Computed values

At the r²SCAN level, LiZrGa2(311) [P4/mmm, tetragonal] shows a specific surface energy of 1.50 J/m^2.
At the HSE06 level, BaBi2Nb2O9 [Fmm2, orthorhombic] shows a net spin moment of 0.00 μB/atom.
At the r²SCAN level, Zr15MnSi16 [C2] shows a volume per atom of 17.5 Å³/atom.
At the RPBE level, Zr3SiC(130) [Cmcm, orthorhombic] shows a H adsorption energy (RPBE) of -1.27 eV.
According to band alignment in G0W0 (on r2SCAN's bands), the (20-1) surface of K2WO4 [C2/m] (atoms: as cut, against: water) has an ionization energy (G0W0) of 6.17 eV, a depth of the G0W0 quasiparticle conduction band edge below the vacuum level of -1.20 eV, a CBM energy above the H⁺/H₂ redox level at pH 7 (G₀W₀) of 5.23 eV, an O₂/H₂O redox energy at pH 7 relative to the G0W0 quasiparticle VBM of 0.91 eV and a lesser of the hydrogen and oxygen evolution margins in neutral water from single-shot GW of 0.91 eV.
According to r2SCAN+rVV10, Ca35NbN12Te18(2-10) [P1, triclinic] has a specific surface energy of 0.71 J/m^2.
At the r2SCAN+rVV10 level, SrTh2As3 [Immm, orthorhombic] shows a volume per atom of 28.0 Å³/atom.
At the r²SCAN level, Fe2CoSi(111) [P4/nmm, tetragonal] shows a WF of 4.28 eV.
According to G0W0@r2SCAN, before the exciton, hafnon (HfSiO4) has a theoretical E_g (G0W0, no excitonic correction) of 8.22 eV.
According to r²SCAN, Y3Tl(221) [Pm-3m, cubic] has a WF of 2.96 eV.
At the r2SCAN+rVV10 level, In4AsTe3 [I4/mmm, tetragonal] shows a modulus of elasticity in shear of 24 GPa and a Young's modulus (Y) of 62 GPa.
According to r2SCAN+rVV10, LuWO4 [P2/c, monoclinic] has a ρ of 10.07 g cm⁻³, a ΔE vs. competing phases of 74 meV per atom and an atomization energy per atom of 7.03 eV per atom.
At the r²SCAN level, CuMg17Zn9O27 [Cm, monoclinic] (remark: the magnetic order is undecided) shows a net spin moment of 0.02 μB/atom.
At the optB86b-vdW level, Sb4Te3S3 [Cm] shows an enthalpy of formation of -0.20 eV per atom.
At the HSE06 with spin-orbit coupling level, Bi6WO12 [R-3, rhombohedral] shows a theoretical band gap of 2.83 eV.
According to the study of adsorption in BEEF-vdW (on RPBE's structures), Co2MnAl(110) [Fm-3m, cubic] has a standard deviation of the hydrogen adsorption energy over the BEEF-vdW ensemble of 0.06 eV, a BEEF-vdW ensemble standard deviation of the CO adsorption energy of 0.13 eV and a standard deviation of E_ads(H) − E_ads(CO) over the BEEF-vdW ensemble of 0.08 eV.
According to HSE06, NiSO4 [Cmcm] has a theoretical minimum vertical gap between the valence and conduction bands of 5.28 eV.
According to PBEsol, the (101) surface of LaNi2P2 [I4/mmm] (no spin) has a specific surface energy of 1.28 J/m^2.
According to r²SCAN, TaCoIr [P63/mmc, hexagonal] has a modulus of elasticity in shear of 129 GPa and a Young's modulus (Y) of 335 GPa.
According to r²SCAN, ScPdP [Pnma, orthorhombic] has a net spin moment of 0.00 μB/atom.
At the r²SCAN level, Sc16Cu32Ga15Si [Im-3m, cubic] shows a ρ of 6.92 g cm⁻³, a ΔE vs. competing phases of 28 meV per atom, an atomization energy per atom of 4.09 eV per atom and a density of states at the Fermi level of 0.36 per eV per atom.
At the r²SCAN level, Fe2Ir [I4/mmm, tetragonal] shows a modulus of elasticity in shear of 103 GPa and a Young's modulus (Y) of 268 GPa.
According to HSE06, Na2MnO3 [C2/m, monoclinic] has a theoretical band gap of 3.90 eV.
At the optB86b-vdW level, Mn7ZnN2 [P4/mmm] shows a net spin moment of 0.47 μB/atom.
According to r2SCAN+rVV10, CdSnSb2 [I-42d] has a ρ of 5.73 g cm⁻³, a ΔE vs. competing phases of -5 meV per atom, an atomization energy per atom of 2.65 eV per atom and a density of states at the Fermi level of 0.00 per eV per atom.
At the HSE06 level, NaAl(AsO4)F [C2/c, monoclinic] shows a theoretical minimum vertical gap between the valence and conduction bands of 6.08 eV.
According to a search for surface states (r2SCAN), T2-MgAl2C2 [P-3m1, trigonal] (face: (1 0 0)) has a theoretical total extent of surface states into the band gap of 0.75 eV, a theoretical energy by which filled surface states extend into the bandgap of 0.00 eV and a theoretical energy depth to which empty surface states extend into the bandgap of 0.75 eV.
At the r²SCAN level, a neutral Ga vacancy in IrGa2 [Fm-3m] (Ga-rich) shows an energy of formation of 1.84 eV.
According to RPBE, Ba3FeN3(0001) [P63/m, hexagonal] (slab: large) (remark: relaxed again to an a axis 7% longer than its try's) has a H adsorption energy (RPBE) of -0.64 eV.
According to HSE06, Cu2BeSnS4 [I-42m, tetragonal] has an enthalpy of formation of -0.62 eV per atom.
At the r²SCAN level, a neutral vacancy on the N sublattice in Y3Zr2N4 [P-3m1, trigonal] (at the N-rich extreme) shows an energy of formation of 4.19 eV.
At the r²SCAN level, PtSc7Hf16N16 [Fmmm, orthorhombic] (non-spin-polarized) shows a volume per atom of 14.0 Å³/atom.